Relaxed structures from a DFT study of Hf(NEtMe)4 adsorbed on hydroxylated rutile SnO2(110), with 4.7 terminal OH and 4.7 bridging OH per nm²

They can include metastable forms and reference structures, such as a clean host or a free molecule. Learned potentials proposed many of the starting structures, and made any amorphous part.

A slab (C12H64HfN4O144Sn64), relaxed in r2SCAN+rVV10 with the first 120 atoms held:
289
Lattice="14.4465 0 0 -6.2327 11.8843 0 0 0 39" pbc="T T F"
H 0.838 0.036 5
H 3.671 1.522 5
H 6.503 3.007 5
H 9.336 4.493 5
H -2.278 5.978 5
H 0.554 7.464 5
H 3.387 8.949 5
H 6.22 10.435 5
O 3.061 0.913 5.441
O 5.893 2.398 5.441
O 8.726 3.884 5.441
O 11.559 5.369 5.441
O -0.056 6.855 5.441
O 2.777 8.341 5.441
O 5.61 9.826 5.441
O 8.442 11.312 5.441
H 6.735 0.909 5.69
H 9.567 2.395 5.69
H 12.4 3.88 5.69
H 0.786 5.366 5.69
H 3.618 6.851 5.69
H 6.451 8.337 5.69
H 9.283 9.822 5.69
H -2.331 11.308 5.69
O 7.166 0.102 6.104
O 9.998 1.588 6.104
O 12.831 3.073 6.104
O 1.217 4.559 6.104
O 4.049 6.045 6.104
O 6.882 7.53 6.104
O 9.714 9.016 6.104
O -1.9 10.501 6.104
O 12.438 0.378 7.237
O 0.824 1.863 7.237
O 3.657 3.349 7.237
O 6.489 4.834 7.237
O 9.322 6.32 7.237
O -2.292 7.805 7.237
O 0.54 9.291 7.237
O 3.373 10.776 7.237
Sn 2.862 1.425 7.388
Sn 5.695 2.911 7.388
Sn 8.527 4.396 7.388
Sn 11.36 5.882 7.388
Sn -0.254 7.367 7.388
Sn 2.579 8.853 7.388
Sn 5.411 10.338 7.388
Sn -6.203 11.824 7.388
Sn 8.659 0.7 7.462
Sn 11.492 2.186 7.462
Sn -0.122 3.671 7.462
Sn 2.71 5.157 7.462
Sn 5.543 6.643 7.462
Sn 8.376 8.128 7.462
Sn -3.239 9.614 7.462
Sn -0.406 11.099 7.462
O 4.888 1.021 7.633
O 7.72 2.507 7.633
O 10.553 3.992 7.633
O -1.061 5.478 7.633
O 1.771 6.963 7.633
O 4.604 8.449 7.633
O 7.436 9.934 7.633
O -4.178 11.42 7.633
O 10.134 1.334 8.742
O 12.967 2.819 8.742
O 1.353 4.305 8.742
O 4.185 5.79 8.742
O 7.018 7.276 8.742
O -4.596 8.761 8.742
O -1.764 10.247 8.742
O 1.069 11.732 8.742
O -0.041 0.077 9.446
O 2.792 1.563 9.446
O 5.624 3.049 9.446
O 8.457 4.534 9.446
O -3.157 6.02 9.446
O -0.325 7.505 9.446
O 2.508 8.991 9.446
O 5.34 10.476 9.446
O 5.207 0.401 10.71
Sn 1.419 0.737 10.744
O 8.039 1.887 10.71
Sn 4.252 2.223 10.744
O 10.872 3.372 10.71
Sn 7.084 3.708 10.744
O -0.742 4.858 10.71
Sn 9.917 5.194 10.744
O 2.09 6.343 10.71
Sn -1.697 6.679 10.744
O 4.923 7.829 10.71
Sn 1.135 8.165 10.744
O 7.755 9.314 10.71
Sn 3.968 9.65 10.744
O -3.859 10.8 10.71
Sn 6.8 11.136 10.744
Sn 10.062 1.473 10.799
Sn -1.552 2.958 10.799
Sn 1.28 4.444 10.799
Sn 4.113 5.929 10.799
Sn 6.946 7.415 10.799
Sn -4.668 8.9 10.799
Sn -1.836 10.386 10.799
Sn 0.997 11.871 10.799
O 12.08 1.068 10.854
O 0.466 2.554 10.854
O 3.299 4.039 10.854
O 6.131 5.525 10.854
O 8.964 7.01 10.854
O -2.65 8.496 10.854
O 0.182 9.981 10.854
O 3.015 11.467 10.854
O 2.861 1.431 12.051
O 5.694 2.916 12.051
O 8.526 4.402 12.051
O -3.088 5.887 12.051
O -0.255 7.373 12.051
O 2.577 8.858 12.051
O 5.41 10.344 12.051
O -6.204 11.829 12.051
O 7.189 0.063 12.848
O 10.024 1.548 12.848
O 12.851 3.033 12.846
O 1.246 4.524 12.848
O 9.736 8.973 12.846
O -1.873 10.462 12.845
O 4.075 6.004 12.851
O 6.903 7.49 12.852
O 0.803 1.914 14.042
O 6.468 4.88 14.047
O -2.309 7.852 14.049
Sn -0.011 0.022 14.093
O 12.415 0.424 14.055
Sn 2.82 1.504 14.091
Sn 5.656 2.99 14.093
O 3.637 3.397 14.055
Sn -0.151 3.729 14.141
Sn 8.486 4.476 14.095
Sn -3.128 5.964 14.093
O 9.298 6.367 14.053
Sn -0.291 7.447 14.097
Sn 2.541 8.932 14.106
O 0.525 9.338 14.058
Sn -3.266 9.668 14.143
Sn 5.369 10.416 14.098
O 3.351 10.821 14.053
Sn 8.634 0.755 14.15
O 4.844 1.092 14.194
Sn 11.464 2.242 14.155
O 7.678 2.577 14.192
O 10.508 4.064 14.193
Sn 2.692 5.215 14.157
O -1.105 5.549 14.19
Sn 5.512 6.694 14.156
O 1.732 7.034 14.2
Sn 8.344 8.185 14.157
O 4.561 8.517 14.2
O 7.392 10.006 14.189
Sn -0.432 11.155 14.153
O -4.222 11.49 14.187
O 1.306 4.399 15.444
O -4.63 8.837 15.447
O -1.807 10.322 15.446
O 10.089 1.418 15.455
O -1.519 2.906 15.453
O 4.143 5.884 15.478
O 6.962 7.354 15.461
O 1.031 11.812 15.454
O -0.081 0.168 16.15
O 2.741 1.638 16.149
O 5.589 3.134 16.152
O 8.41 4.613 16.159
O -3.197 6.094 16.152
O -0.348 7.571 16.162
O 2.485 9.054 16.182
O 5.293 10.536 16.162
O 5.161 0.464 17.247
O 7.719 9.388 17.204
O 7.996 1.953 17.288
O 10.83 3.44 17.271
O -0.782 4.926 17.277
O 2.071 6.417 17.334
O -3.897 10.869 17.271
Sn 1.391 0.788 17.433
Sn 4.224 2.267 17.41
Sn 7.058 3.758 17.436
Sn 9.891 5.246 17.431
Sn -1.728 6.734 17.424
O 4.866 7.874 17.387
Sn 6.779 11.188 17.42
Sn 7.19 0.058 17.506
Sn 10.025 1.553 17.509
Sn -1.59 3.033 17.509
Sn 1.24 4.514 17.479
Sn 6.915 7.495 17.509
Sn 1.115 8.219 17.454
Sn 9.735 8.979 17.499
Sn 3.945 9.707 17.466
Sn -1.878 10.461 17.496
O 3.272 4.069 17.63
Sn 4.08 5.993 17.556
O 12.062 1.111 17.657
O 0.449 2.598 17.67
O 6.116 5.57 17.719
O 8.949 7.05 17.651
O -2.673 8.541 17.666
O 0.152 10.022 17.655
O 2.999 11.525 17.676
O 2.891 1.386 18.789
O 5.708 2.857 18.782
O 8.556 4.357 18.799
O -3.061 5.843 18.793
O -0.245 7.326 18.796
O 2.564 8.91 18.794
O 5.465 10.298 18.799
O -6.176 11.781 18.789
H 3.323 0.58 19.2
H 6.139 2.039 19.187
H 8.988 3.549 19.208
H -2.627 5.035 19.201
H 0.183 6.51 19.184
H 5.933 9.48 19.18
H -5.741 10.963 19.188
O 1.077 5.032 19.435
O 6.827 8.129 19.412
O -4.959 9.472 19.447
O 6.912 0.557 19.456
O 9.843 2.064 19.468
O -1.79 3.535 19.463
O -2.047 10.975 19.457
O 3.797 6.074 19.621
H 2.951 5.586 19.725
H 2.778 8.639 19.753
H 8.766 8.914 19.785
H -0.015 11.869 19.821
H 9.265 1.434 19.921
H 12.023 2.935 19.883
H 0.523 4.403 19.917
H -2.642 10.362 19.911
H 6.421 7.527 20.091
H 6.104 4.457 20.55
H 3.932 10.805 20.577
H 4.069 3.692 20.653
H 2.175 10.953 20.723
H 2.411 3.168 20.876
H 0.826 8.815 20.858
H 7.93 6.144 20.987
H 1.192 7.094 21.002
C 3.103 10.847 21.286
C 3.28 3.588 21.396
H 7.442 3.776 21.466
C 6.632 4.507 21.503
C 1.373 8.072 21.454
N 2.813 8.346 21.502
C 7.166 5.901 21.743
N 6.101 6.901 21.722
Hf 4.03 6.65 21.808
H 7.547 8.444 21.844
H 0.151 5.142 21.891
H 3.229 11.747 21.894
H 0.555 3.416 21.975
N 2.988 4.856 22.034
H 3.606 2.837 22.136
H 5.894 8.98 22.083
C 3.085 9.621 22.188
H 5.943 4.206 22.298
C 6.586 8.16 22.29
C 0.557 4.356 22.53
H 0.923 8.066 22.457
H 7.682 5.941 22.716
H 4.041 9.544 22.715
C 1.949 4.725 23.045
H 2.328 9.768 22.97
H -0.123 4.231 23.375
H 6.722 8.094 23.377
H 1.871 5.666 23.595
H 2.256 3.966 23.785
N 4.099 6.952 23.891
H 6.015 6.16 24.092
H 2.267 7.951 24.139
H 4.513 4.238 24.446
C 5.119 6.301 24.7
C 3.089 7.551 24.732
C 4.709 4.937 25.261
H 3.505 8.38 25.326
H 2.655 6.839 25.449
H 5.401 6.961 25.536
H 5.508 4.528 25.884
H 3.809 5.002 25.874

A slab (C12H64HfN4O144Sn64), relaxed in r2SCAN+rVV10 with the first 120 atoms held:
289
Lattice="14.4465 0 0 -6.2327 11.8843 0 0 0 39" pbc="T T F"
H 0.838 0.036 5
H 3.671 1.522 5
H 6.503 3.007 5
H 9.336 4.493 5
H -2.278 5.978 5
H 0.554 7.464 5
H 3.387 8.949 5
H 6.22 10.435 5
O 3.061 0.913 5.441
O 5.893 2.398 5.441
O 8.726 3.884 5.441
O 11.559 5.369 5.441
O -0.056 6.855 5.441
O 2.777 8.341 5.441
O 5.61 9.826 5.441
O 8.442 11.312 5.441
H 6.735 0.909 5.69
H 9.567 2.395 5.69
H 12.4 3.88 5.69
H 0.786 5.366 5.69
H 3.618 6.851 5.69
H 6.451 8.337 5.69
H 9.283 9.822 5.69
H -2.331 11.308 5.69
O 7.166 0.102 6.104
O 9.998 1.588 6.104
O 12.831 3.073 6.104
O 1.217 4.559 6.104
O 4.049 6.045 6.104
O 6.882 7.53 6.104
O 9.714 9.016 6.104
O -1.9 10.501 6.104
O 12.438 0.378 7.237
O 0.824 1.863 7.237
O 3.657 3.349 7.237
O 6.489 4.834 7.237
O 9.322 6.32 7.237
O -2.292 7.805 7.237
O 0.54 9.291 7.237
O 3.373 10.776 7.237
Sn 2.862 1.425 7.388
Sn 5.695 2.911 7.388
Sn 8.527 4.396 7.388
Sn 11.36 5.882 7.388
Sn -0.254 7.367 7.388
Sn 2.579 8.853 7.388
Sn 5.411 10.338 7.388
Sn -6.203 11.824 7.388
Sn 8.659 0.7 7.462
Sn 11.492 2.186 7.462
Sn -0.122 3.671 7.462
Sn 2.71 5.157 7.462
Sn 5.543 6.643 7.462
Sn 8.376 8.128 7.462
Sn -3.239 9.614 7.462
Sn -0.406 11.099 7.462
O 4.888 1.021 7.633
O 7.72 2.507 7.633
O 10.553 3.992 7.633
O -1.061 5.478 7.633
O 1.771 6.963 7.633
O 4.604 8.449 7.633
O 7.436 9.934 7.633
O -4.178 11.42 7.633
O 10.134 1.334 8.742
O 12.967 2.819 8.742
O 1.353 4.305 8.742
O 4.185 5.79 8.742
O 7.018 7.276 8.742
O -4.596 8.761 8.742
O -1.764 10.247 8.742
O 1.069 11.732 8.742
O -0.041 0.077 9.446
O 2.792 1.563 9.446
O 5.624 3.049 9.446
O 8.457 4.534 9.446
O -3.157 6.02 9.446
O -0.325 7.505 9.446
O 2.508 8.991 9.446
O 5.34 10.476 9.446
O 5.207 0.401 10.71
Sn 1.419 0.737 10.744
O 8.039 1.887 10.71
Sn 4.252 2.223 10.744
O 10.872 3.372 10.71
Sn 7.084 3.708 10.744
O -0.742 4.858 10.71
Sn 9.917 5.194 10.744
O 2.09 6.343 10.71
Sn -1.697 6.679 10.744
O 4.923 7.829 10.71
Sn 1.135 8.165 10.744
O 7.755 9.314 10.71
Sn 3.968 9.65 10.744
O -3.859 10.8 10.71
Sn 6.8 11.136 10.744
Sn 10.062 1.473 10.799
Sn -1.552 2.958 10.799
Sn 1.28 4.444 10.799
Sn 4.113 5.929 10.799
Sn 6.946 7.415 10.799
Sn -4.668 8.9 10.799
Sn -1.836 10.386 10.799
Sn 0.997 11.871 10.799
O 12.08 1.068 10.854
O 0.466 2.554 10.854
O 3.299 4.039 10.854
O 6.131 5.525 10.854
O 8.964 7.01 10.854
O -2.65 8.496 10.854
O 0.182 9.981 10.854
O 3.015 11.467 10.854
O 2.861 1.431 12.051
O 5.694 2.916 12.051
O 8.526 4.402 12.051
O -3.088 5.887 12.051
O -0.255 7.373 12.051
O 2.577 8.858 12.051
O 5.41 10.344 12.051
O -6.204 11.829 12.051
O 12.85 3.03 12.847
O 1.236 4.524 12.842
O 4.068 6.011 12.842
O 6.906 7.499 12.842
O -4.709 8.976 12.843
O -1.867 10.459 12.845
O 7.196 0.056 12.85
O 10.025 1.54 12.852
O 3.632 3.397 14.03
O 6.47 4.887 14.023
O -2.315 7.853 14.042
O 3.352 10.823 14.046
Sn -0.008 0.025 14.095
O 12.418 0.427 14.051
Sn 2.829 1.508 14.105
O 0.809 1.913 14.051
Sn 5.656 2.991 14.091
Sn -0.153 3.727 14.145
Sn 8.48 4.473 14.106
Sn 2.682 5.211 14.149
Sn 11.315 5.962 14.095
O 9.296 6.365 14.055
Sn 5.516 6.698 14.145
Sn -0.297 7.447 14.094
Sn 2.539 8.932 14.095
O 0.521 9.338 14.051
Sn -3.264 9.672 14.141
Sn 5.37 10.421 14.094
Sn 8.629 0.753 14.165
O 4.846 1.086 14.173
Sn 11.457 2.24 14.162
O 7.683 2.573 14.173
O 10.505 4.063 14.19
O -1.109 5.548 14.185
O 1.726 7.035 14.19
Sn 8.349 8.187 14.15
O 4.562 8.521 14.186
O 7.395 10.01 14.189
Sn -0.423 11.16 14.16
O -4.218 11.493 14.188
O -1.52 2.896 15.449
O 1.301 4.392 15.442
O 4.143 5.875 15.444
O 6.974 7.366 15.44
O -4.633 8.851 15.448
O -1.807 10.333 15.444
O 10.08 1.413 15.471
O 1.026 11.827 15.481
O 5.602 3.109 16.112
O -0.374 7.579 16.15
O -0.066 0.159 16.152
O 2.79 1.635 16.17
O 8.392 4.572 16.17
O 11.24 6.099 16.151
O 2.469 9.078 16.151
O 5.296 10.566 16.151
O 10.828 3.437 17.237
O 5.184 0.454 17.329
O -0.787 4.923 17.265
O 2.049 6.417 17.265
O 4.876 7.898 17.266
O 7.721 9.384 17.256
O -3.89 10.869 17.289
Sn 1.408 0.802 17.428
O 7.995 1.921 17.394
Sn 9.874 5.237 17.42
Sn -1.731 6.725 17.429
Sn 1.11 8.21 17.417
Sn 3.947 9.701 17.425
Sn 6.786 11.19 17.42
Sn 10.027 1.55 17.534
Sn 4.267 2.303 17.465
Sn 12.851 3.033 17.504
Sn 7.015 3.746 17.484
Sn 1.236 4.526 17.497
Sn 4.08 5.996 17.503
Sn 6.906 7.498 17.493
Sn -4.704 8.975 17.505
Sn -1.871 10.451 17.484
Sn 7.185 0.061 17.569
O 3.248 4.097 17.632
O 6.117 5.603 17.643
O 8.942 7.055 17.648
O 0.167 10.011 17.641
O 12.064 1.104 17.659
O 0.443 2.6 17.66
O -2.668 8.537 17.663
O 2.991 11.505 17.728
O 5.666 2.962 18.731
O 2.877 1.4 18.808
O 8.562 4.369 18.805
O 11.376 5.839 18.784
O -0.231 7.322 18.784
O 2.61 8.802 18.786
O 5.467 10.273 18.77
O -6.169 11.788 18.787
H 3.297 0.595 19.206
H 9.016 3.566 19.201
H -2.636 5.027 19.188
H 0.201 6.514 19.195
H 3.042 7.99 19.191
H 5.902 9.458 19.174
H -5.739 10.98 19.196
O 9.937 2.15 19.466
O -1.828 3.528 19.454
O 1.04 5.027 19.459
O 3.869 6.501 19.463
O 6.705 8.004 19.455
O -4.911 9.467 19.459
O -2.014 10.933 19.458
O 6.856 0.123 19.662
H -0.241 11.537 19.711
H 11.908 2.969 19.808
H 0.416 4.424 19.887
H 3.215 5.913 19.869
H 6.068 7.404 19.869
H 8.903 8.865 19.876
H -2.557 10.289 19.932
H 9.549 1.515 20.113
H 6.031 2.364 20.283
H 2.994 10.771 20.301
H 0.973 9.672 20.413
H 4.565 11.493 20.574
H 4.158 3.159 20.781
H -0.565 8.965 20.908
H 6.5 4.472 21.045
C 3.645 11.176 21.08
H 4.049 0.617 21.226
N 6.046 2.414 21.325
H 7.903 3.422 21.279
C 0.385 9.375 21.279
C 4.61 2.664 21.647
C 6.875 3.606 21.6
H 4.442 9.227 21.551
N 9.227 0.471 21.656
H 0.926 8.555 21.769
Hf 7.183 0.473 21.857
H 11.028 1.547 21.872
C 3.874 1.384 21.984
H 2.799 1.562 22.029
C 3.971 10.065 22.073
N 0.161 10.504 22.17
C 10.148 1.261 22.463
H 4.559 3.37 22.479
H 3.06 9.697 22.551
H 6.877 3.822 22.667
H 9.663 2.175 22.811
H -1.756 9.92 22.799
H 4.197 0.981 22.946
H 4.661 10.398 22.85
C -0.772 10.162 23.237
H 10.506 0.719 23.346
H -0.34 8.048 23.573
N 7.041 1.11 23.814
H -0.917 11.045 23.864
H 5.511 2.538 23.961
C -0.331 8.993 24.116
H 2.211 11.462 24.087
H 0.68 9.158 24.497
C 6.215 2.002 24.591
C 7.827 0.246 24.7
H -1.007 8.891 24.968
H 6.798 2.754 25.14
H 9.339 1.732 25.183
H 5.626 1.448 25.342
H 0.916 11.474 25.272
C 8.729 0.983 25.689
H 9.396 0.274 26.182
H 8.151 1.484 26.466

A slab (C12H64HfN4O144Sn64, net moment 0.1 μB), relaxed in r2SCAN+rVV10 with the first 120 atoms held:
289
Lattice="14.4465 0 0 -6.2327 11.8843 0 0 0 39" pbc="T T F"
H 0.838 0.036 5
H 3.671 1.522 5
H 6.503 3.007 5
H 9.336 4.493 5
H -2.278 5.978 5
H 0.554 7.464 5
H 3.387 8.949 5
H 6.22 10.435 5
O 3.061 0.913 5.441
O 5.893 2.398 5.441
O 8.726 3.884 5.441
O 11.559 5.369 5.441
O -0.056 6.855 5.441
O 2.777 8.341 5.441
O 5.61 9.826 5.441
O 8.442 11.312 5.441
H 6.735 0.909 5.69
H 9.567 2.395 5.69
H 12.4 3.88 5.69
H 0.786 5.366 5.69
H 3.618 6.851 5.69
H 6.451 8.337 5.69
H 9.283 9.822 5.69
H -2.331 11.308 5.69
O 7.166 0.102 6.104
O 9.998 1.588 6.104
O 12.831 3.073 6.104
O 1.217 4.559 6.104
O 4.049 6.045 6.104
O 6.882 7.53 6.104
O 9.714 9.016 6.104
O -1.9 10.501 6.104
O 12.438 0.378 7.237
O 0.824 1.863 7.237
O 3.657 3.349 7.237
O 6.489 4.834 7.237
O 9.322 6.32 7.237
O -2.292 7.805 7.237
O 0.54 9.291 7.237
O 3.373 10.776 7.237
Sn 2.862 1.425 7.388
Sn 5.695 2.911 7.388
Sn 8.527 4.396 7.388
Sn 11.36 5.882 7.388
Sn -0.254 7.367 7.388
Sn 2.579 8.853 7.388
Sn 5.411 10.338 7.388
Sn -6.203 11.824 7.388
Sn 8.659 0.7 7.462
Sn 11.492 2.186 7.462
Sn -0.122 3.671 7.462
Sn 2.71 5.157 7.462
Sn 5.543 6.643 7.462
Sn 8.376 8.128 7.462
Sn -3.239 9.614 7.462
Sn -0.406 11.099 7.462
O 4.888 1.021 7.633
O 7.72 2.507 7.633
O 10.553 3.992 7.633
O -1.061 5.478 7.633
O 1.771 6.963 7.633
O 4.604 8.449 7.633
O 7.436 9.934 7.633
O -4.178 11.42 7.633
O 10.134 1.334 8.742
O 12.967 2.819 8.742
O 1.353 4.305 8.742
O 4.185 5.79 8.742
O 7.018 7.276 8.742
O -4.596 8.761 8.742
O -1.764 10.247 8.742
O 1.069 11.732 8.742
O -0.041 0.077 9.446
O 2.792 1.563 9.446
O 5.624 3.049 9.446
O 8.457 4.534 9.446
O -3.157 6.02 9.446
O -0.325 7.505 9.446
O 2.508 8.991 9.446
O 5.34 10.476 9.446
O 5.207 0.401 10.71
Sn 1.419 0.737 10.744
O 8.039 1.887 10.71
Sn 4.252 2.223 10.744
O 10.872 3.372 10.71
Sn 7.084 3.708 10.744
O -0.742 4.858 10.71
Sn 9.917 5.194 10.744
O 2.09 6.343 10.71
Sn -1.697 6.679 10.744
O 4.923 7.829 10.71
Sn 1.135 8.165 10.744
O 7.755 9.314 10.71
Sn 3.968 9.65 10.744
O -3.859 10.8 10.71
Sn 6.8 11.136 10.744
Sn 10.062 1.473 10.799
Sn -1.552 2.958 10.799
Sn 1.28 4.444 10.799
Sn 4.113 5.929 10.799
Sn 6.946 7.415 10.799
Sn -4.668 8.9 10.799
Sn -1.836 10.386 10.799
Sn 0.997 11.871 10.799
O 12.08 1.068 10.854
O 0.466 2.554 10.854
O 3.299 4.039 10.854
O 6.131 5.525 10.854
O 8.964 7.01 10.854
O -2.65 8.496 10.854
O 0.182 9.981 10.854
O 3.015 11.467 10.854
O 2.861 1.431 12.051
O 5.694 2.916 12.051
O 8.526 4.402 12.051
O -3.088 5.887 12.051
O -0.255 7.373 12.051
O 2.577 8.858 12.051
O 5.41 10.344 12.051
O -6.204 11.829 12.051
O 7.189 0.063 12.85
O 10.024 1.548 12.85
O 12.85 3.033 12.848
O 1.246 4.524 12.849
O 9.736 8.973 12.848
O -1.873 10.462 12.847
O 4.074 6.005 12.852
O 6.903 7.49 12.854
O 0.803 1.915 14.046
Sn -0.011 0.022 14.093
O 12.415 0.424 14.059
Sn 2.82 1.505 14.091
Sn 5.656 2.99 14.093
O 3.637 3.398 14.058
Sn -0.152 3.729 14.14
Sn 8.486 4.477 14.095
O 6.467 4.881 14.051
Sn -3.129 5.964 14.092
O 9.296 6.368 14.057
Sn -0.292 7.447 14.095
O -2.309 7.852 14.053
Sn 2.54 8.932 14.104
O 0.524 9.337 14.063
Sn -3.267 9.668 14.144
Sn 5.37 10.417 14.096
O 3.351 10.821 14.058
Sn 8.633 0.756 14.151
O 4.844 1.093 14.198
Sn 11.463 2.243 14.156
O 7.678 2.577 14.197
O 10.508 4.065 14.198
Sn 2.692 5.216 14.156
O -1.105 5.549 14.193
Sn 5.512 6.695 14.156
O 1.732 7.035 14.205
Sn 8.344 8.185 14.157
O 4.56 8.518 14.206
O 7.392 10.006 14.193
Sn -0.432 11.155 14.153
O -4.222 11.491 14.191
O 1.306 4.401 15.446
O -1.807 10.323 15.449
O 10.089 1.419 15.458
O -1.52 2.908 15.456
O 4.143 5.886 15.481
O 6.959 7.357 15.465
O -4.631 8.838 15.451
O 1.031 11.812 15.457
O -0.081 0.168 16.153
O 2.742 1.64 16.151
O 5.587 3.137 16.156
O 8.407 4.615 16.162
O 11.249 6.094 16.155
O -0.351 7.568 16.163
O 2.486 9.053 16.185
O 5.297 10.535 16.163
O 7.717 9.389 17.215
O 5.162 0.465 17.255
O 7.995 1.954 17.293
O 10.829 3.442 17.279
O -0.782 4.928 17.286
O 2.072 6.418 17.346
O -3.897 10.87 17.277
Sn 1.391 0.789 17.434
Sn 4.224 2.267 17.411
Sn 7.057 3.759 17.438
Sn 9.89 5.247 17.432
Sn -1.731 6.734 17.426
O 4.863 7.875 17.405
Sn 1.11 8.219 17.447
Sn 6.78 11.191 17.423
Sn 7.191 0.058 17.506
Sn 10.024 1.554 17.511
Sn -1.59 3.034 17.511
Sn 1.24 4.513 17.477
Sn 6.915 7.496 17.51
Sn -4.711 8.98 17.501
Sn 3.947 9.711 17.461
Sn -1.878 10.461 17.498
O 3.273 4.07 17.637
Sn 4.08 5.991 17.554
O 12.061 1.112 17.663
O 0.449 2.599 17.674
O 6.113 5.571 17.731
O 8.948 7.051 17.657
O -2.673 8.541 17.672
O 0.152 10.021 17.658
O 3 11.525 17.678
O 2.891 1.387 18.794
O 5.707 2.857 18.788
O 8.554 4.358 18.803
O -3.062 5.844 18.797
O -0.243 7.328 18.8
O 2.557 8.922 18.793
O 5.46 10.302 18.803
O -6.176 11.783 18.794
H 3.323 0.58 19.201
H 6.139 2.039 19.189
H 8.987 3.548 19.209
H -2.629 5.036 19.204
H 0.184 6.512 19.184
H 5.927 9.486 19.184
H -5.741 10.965 19.191
O 1.08 5.018 19.439
O 6.829 8.124 19.419
O 6.921 0.55 19.461
O 9.836 2.058 19.473
O -1.785 3.533 19.468
O -4.957 9.471 19.452
O -2.049 10.973 19.461
O 3.779 6.06 19.633
H 2.931 5.569 19.715
H 2.781 8.631 19.725
H 8.769 8.911 19.788
H -0.007 11.863 19.824
H 9.244 1.432 19.913
H 12.028 2.931 19.886
H 0.509 4.39 19.902
H -2.65 10.361 19.907
H 6.411 7.517 20.08
H 6.098 4.429 20.555
H 3.951 10.765 20.635
H 4.074 3.652 20.717
H 2.192 10.92 20.748
H 2.404 3.15 20.89
H 0.855 8.786 20.861
H 7.906 6.137 20.978
H 1.216 7.068 21.024
C 3.11 10.819 21.329
C 3.261 3.559 21.436
H 7.453 3.763 21.455
C 6.635 4.483 21.503
C 1.384 8.049 21.478
N 2.82 8.325 21.573
C 7.154 5.883 21.742
N 6.076 6.868 21.737
H 0.115 5.106 21.843
Hf 4.014 6.625 21.795
H 7.489 8.442 21.843
H 3.227 11.729 21.925
H 0.534 3.387 21.97
N 2.962 4.834 22.055
H 5.831 8.939 22.122
H 3.552 2.81 22.189
C 3.072 9.606 22.248
H 5.958 4.171 22.305
C 6.546 8.132 22.306
C 0.517 4.338 22.505
H 0.902 8.048 22.467
H 7.681 5.927 22.709
H 4.016 9.538 22.799
C 1.894 4.733 23.039
H 2.295 9.761 23.01
H -0.176 4.225 23.341
H 6.705 8.057 23.39
H 1.799 5.692 23.553
H 2.188 4.003 23.812
N 4.099 6.874 23.913
H 6.01 6.072 24.09
H 2.288 7.903 24.172
H 4.491 4.155 24.424
C 5.119 6.208 24.706
C 3.097 7.473 24.76
C 4.7 4.839 25.249
H 3.531 8.279 25.374
H 2.65 6.753 25.462
H 5.405 6.854 25.551
H 5.502 4.413 25.856
H 3.807 4.904 25.872

The free adsorbate (C12H32HfN4), relaxed in r2SCAN+rVV10:
49
C12H32HfN4
Hf 0.048 0.171 -0.22
C -2.986 -2.801 -0.035
C -1.474 -2.613 0.049
N -0.97 -1.506 -0.738
C -1.069 -1.702 -2.171
H -3.499 -1.89 0.282
H -3.308 -3.035 -1.051
H -3.307 -3.621 0.61
H -0.977 -3.548 -0.262
H -1.19 -2.44 1.092
H -0.559 -0.888 -2.706
H -0.592 -2.642 -2.49
H -2.105 -1.714 -2.537
C 1.212 -1.182 3.583
C 1.269 0.06 2.698
N 0.132 0.208 1.809
C -1.111 0.505 2.501
H 1.13 -2.084 2.972
H 0.358 -1.155 4.261
H 2.115 -1.261 4.193
H 1.36 0.952 3.34
H 2.175 0.024 2.085
H -1.461 -0.325 3.128
H -1.907 0.715 1.777
H -1.014 1.392 3.145
C 2.354 -2.23 -0.491
C 2.921 -0.915 -0.996
N 1.986 0.188 -0.89
C 2.603 1.426 -1.33
H 1.499 -2.551 -1.087
H 2.023 -2.142 0.549
H 3.113 -3.013 -0.533
H 3.832 -0.672 -0.424
H 3.251 -1.037 -2.041
H 3.503 1.659 -0.741
H 1.913 2.266 -1.227
H 2.908 1.382 -2.386
C -0.35 4.16 -1.357
C -0.661 3.094 -0.309
N -1.019 1.794 -0.854
C -2.258 1.81 -1.603
H -0.012 5.082 -0.879
H -1.232 4.401 -1.95
H 0.43 3.818 -2.04
H -1.469 3.465 0.345
H 0.215 2.969 0.344
H -2.184 2.375 -2.541
H -3.076 2.258 -1.017
H -2.557 0.791 -1.858
